Q: What does HSE06 give for a pair made of a Hf-site vacancy and Si at the Hf position (VHf–SiHf) in monoclinic HfO$_2$ [P2$_1$/c] (charge -3, spin 1/2, about C1 symmetry, nucleus: O with 2 Hf at 2.11 to 2.21 Å, with the most spin)?
A: The net p spin on the atom (in its PAW sphere) is 0.703 electrons.

Q: What does HSE06 give for a pair made of F at the O position and As at the Si position (FO–AsSi) in α-quartz SiO$_2$ (charge +1, spin 1/2, about C1 symmetry, nucleus: O with 1 Si at 1.67 Å and 1 As at 1.71 Å, 1.71 Å from the atom with the most spin) (remark: this charge is never the stable one)?
A: The net p spin on the atom (in its PAW sphere) is 0.137 electrons.

Q: What does HSE06 give for a pair made of O at an interstitial site and O at the N position (O$_\text{i}$–O$_\text{N}$) in beta-Si$_3$N$_4$ [P6$_3$/m] (charge 0, spin 1/2, on the N site with 3 Si at a mean 1.73 Å, about Cs symmetry, nucleus: N with 3 Si at 1.71 to 1.74 Å, 2.58 Å from the atom with the most spin)?
A: The net p spin on the atom (in its PAW sphere) is 0.030 electrons.

Task: estimate the HSE06 result for interstitial C in alpha-Al2O3 [R-3c] (charge +3, spin 1/2, about C1 symmetry, nucleus: O with 4 Al at 1.85 to 2.01 Å, 2.49 Å from the atom with the most spin) (remark: a lower, rearranged state exists).
Answer: net p spin on the atom (in its PAW sphere) 0.025 electrons